{"formula": "Mn at the Σ17 (410) symmetric tilt grain boundary ([001] tilt axis) in fcc Cu", "case": "A = 0.79 nm² per solute", "xc": "RPBE", "remark": "the same calculation in r2SCAN missed its lab check", "minimum segregation energy over all sites, relative to a substitutional site in bulk Cu (negative if bound) [eV]": -0.38}